{"formula": "bare W(110) versus amorphous Si3N4 with 4.3 NH2 and 4.3 NH per nm²", "case": "initial uptake of WCl5 after the inhibitor (dimethylamino)trimethylsilane (100 Pa; a full layer wherever it stays), precursor at 10 Pa", "xc": "transition-state theory on optB88-vdW//r2SCAN+rVV10 (no better than guessing on published processes)", "remark": "r2SCAN+rVV10 missed its lab check on sticking probabilities; first steps on ideal surfaces, not a film's selectivity; one patch of a glass that a learned potential made; the slab has a lower form; this approach missed its lab check on selectivity; uptake on W(110) may be too high", "log10 of the relative uptake rate on W(110) versus Si3N4 at 250 °C": 0.0, "log10 of the relative uptake rate on W(110) versus Si3N4 at 400 °C": 0.0, "log10 of the relative uptake rate on W(110) versus Si3N4 at 550 °C": 0.0}